Computed values

| Crystal | Space group | System | Theory | Remark | f<sub>res</sub>,min from the phonon scattering phase shifts, sharp or broad resonance [THz] |
|---|---|---|---|---|---|
| 4H-silicon carbide | - | Hf dopant on a C site (Hf<sub>C</sub>), 4H polytype, hexagonal C site, charge state +2, Hf relaxed off-center, resembling a vacancy-interstitial pair | r²SCAN + T-matrix | not checked against measurements; the defect's scattering is probably a little low; a charged defect's resonance can depend on the cell's size | 3.4 |
| indium gallium zinc oxide | R3m | W dopant on a Zn site (W<sub>Zn</sub>), ordered structure, +4 charge state | PBEsol (partly with r²SCAN force constants) + T-matrix | not checked against measurements; the defect's scattering is probably a little low; a charged defect's resonance can depend on the cell's size; the real, disordered material conducts heat much less well | 2.2 |